Computed values

compound & case & theory & remark & result \\
\hline
P at the Σ9 symmetric tilt grain boundary with [1$\bar{1}$0] tilt axis and (114) habit plane in fcc Ir & most stable site, solute coverage of 1 atom per 1.25 nm² & DFT (r2SCAN) & - & solute-to-nearest-Ir distance for the P solute 2.31 Å; q$_{Bader}$ of the P solute 0.31 e; Voronoi volume of the P solute 13.9 Å³ \\
amorphous indium-zinc oxide (1:1 In:Zn) & O atom (bonded to 2 In and 1 Zn; to 3 In and 1 Zn without the defect; 1.60 Å from the defect) at interstitial H (charge +1; as a hydroxyl; nearest metals In at 2.3 Å, Zn at 2.5 Å, In at 2.6 Å, In at 2.6 Å and In at 2.9 Å) & HSE06 on r2SCAN geometries & such values missed their lab check; a learned potential made the glass & ¹⁷O QCC (C_Q) -3.94 MHz \\
amorphous TiO2 with 4.1 OH per nm² & reaction O-H* + Hf(NMe2)4 → O-Hf(NMe2)3* + HNMe2 (Hf(NMe2)4 = tetrakis(dimethylamido)hafnium) at a full inhibitor layer of aniline (bound by aniline + OH* → C6H6N* + H2O; 2.7 per nm²), less one molecule per cell,, 1.46 nm² cell, gas at 10 Pa & transition-state theory on rev-vdW-DF2//r2SCAN+rVV10 & not checked against measurements; from a constrained structure, not a true saddle; one patch of a glass that a learned potential made; with estimated vibrations & Arrhenius parameter E$_{a}$ for the rate constant from the adsorbed state at 250 °C 0.64 eV; log10 of the rate constant from the adsorbed state in s⁻¹ at 250 °C 7.0; lg(k$_{rev}$/s⁻¹), T = 250 °C 0.3; log10 of the probability of reaction per gas-surface collision at 250 °C 0.0 \\
Sr and Ge co-doped wurtzite AlN (4.17% and 4.17% of cation sites, respectively) & zero external stress, random alloy modelled by one Al$_{44}$Sr$_{2}$Ge$_{2}$N$_{48}$ SQS & DFT (LDA) & - & static dielectric constant in the c-plane, strain-clamped 8.55; static dielectric constant along c at fixed strain 10.63 \\
adsorbate-free Ta (110) facet & O atom (bonded to H and C, and to 2 Ta of the surface) of intact adsorbed MeOH, θ = 0.81 nm⁻² & r2SCAN ΔSCF on r2SCAN+rVV10 geometries & not checked against measurements; at best metastable, as a reacted form is lower & core-level O 1s binding-energy shift (relative to O bonded to H and C in gaseous MeOH, after adding the adsorbate-free surface's work function) -0.40 eV; initial-state part of the O 1s shift (relative to O bonded to H and C in gaseous MeOH, after adding the adsorbate-free surface's work function) 3.65 eV; final-state (screening) part of the O 1s shift (relative to O bonded to H and C in gaseous MeOH, after adding the adsorbate-free surface's work function) -4.05 eV \\
PF$_{3}$ on Ni-terminated δ-Ni$_{2}$Si(100), axes b < a < c & - & rev-vdW-DF2 & - & d$_{min}$(P–Ni), adsorbate P to surface Ni 2.07 Å; F-P bond length of the adsorbed species 1.58 Å \\
gaseous CH3 & name: methyl radical & ωB97M-V without VV10//ωB97X-D3(BJ) & - & permanent dipole moment (PDM) 0.00 D \\
2-atom W nanocluster on the CH$_{3}$-capped Si(111) surface, one CH$_{3}$ per top Si atom & putative global minimum, unreacted with the surface & r2SCAN+rVV10 & this method missed its lab check; rests on an intact structure that is metastable against reacting with the surface & cluster binding energy per atom vs. separated adatoms on the surface (positive = bound) 1.90 eV; energy to remove one atom from the cluster as an isolated adatom 3.80 eV \\